r2SCAN+rVV10 predicts that aniline adsorbed on bare bixbyite Y2O3(111) (coverage 0.52 per nm², intact) has a min. d(C–Y), adsorbate C to surface Y of 3.02 Å, a min. d(N–Y), adsorbate N to surface Y of 2.59 Å, a shortest H-bond distance r(H···O), adsorbate N-H donor of 2.08 Å and a maximum change in N–H bond length upon adsorption of 0.018 Å.